First-principles data

AgCr2C (space group P-6m2, No. 187) | r2SCAN | total magnetic moment per atom 0.0 Bohr magnetons per atom
Co2K2O5 (space group C2/c, No. 15) | r2SCAN+U | ΔE_f -1.2 eV per atom
La3Y2Sb3As (space group P63/mcm) | r2SCAN | cell volume per atom 30 Å^3/atom
Ba5Se3H2F10 (space group P1, No. 1), start: HSE06 | derived from G₀W₀@HSE06 | band gap increase from HSE06 to G0W0 1.20 eV
UFeBa2O6 (space group I4/mmm, No. 139) | r2SCAN+U | crystal density 7.35 g/cm^3 | signed distance to the hull of all other phases (positive above) 22 meV/atom
Cd2B2O5 (space group Pc, No. 7) | r2SCANh | total magnetic moment per atom 0.0 Bohr magnetons per atom
beta-GaAlO3 (space group C2/m) | PBE | ΔE_f -2.4 eV per atom
LiN3 (space group R-3m, No. 166) | r2SCAN | crystal density 1.86 g/cm^3 | signed distance to the hull of all other phases (positive above) 56 meV/atom | E_coh 4.14 eV per atom [experiment: LiN3 (C2/m): density 1.83 g/cm³ (298 K)]